When Zr6ZnAs2 (P-62m) is calculated with DFT (r2SCAN), the formation energy is -0.77 eV/atom. We ran DFT (r2SCAN) on Ga₂AgY (No. 62) and found that its formation energy is -0.56 eV/atom. We ran DFT (r2SCAN) on Fe₈Mn₄Y (No. 139) and found that its formation energy is 0.14 eV/atom. We ran DFT (r2SCAN) on ordered K₁.₅Na₀.₅ZnF₄ (No. 164) and found that its formation energy is -2.79 eV/atom. When SrNi6As2 (P4/mmm) is calculated with DFT (r2SCAN), the formation energy is -0.33 eV/atom. When InBaF₅ (No. 26) is calculated with DFT (r2SCAN), the formation energy is -3.42 eV/atom. When InAgCu (No. 62) is calculated with DFT (r2SCAN), the formation energy is 0.02 eV/atom. When K2NpS4 (I4/mmm) is calculated with r²SCAN+rVV10, the formation energy is -1.35 eV/atom. When In₂Y₂Ba (No. 127) is calculated with DFT (r2SCAN), the formation energy is -0.47 eV/atom. When AlAgGeSe₄ (No. 82) is calculated with r²SCAN+rVV10, the formation energy is -0.53 eV/atom. We ran DFT (r2SCAN) on NpBe2Si2 (P4/nmm) and found that its formation energy is -0.34 eV/atom. We ran r²SCAN+rVV10 on Pb₂TlKCl₈ (No. 10) and found that its formation energy is -1.38 eV/atom.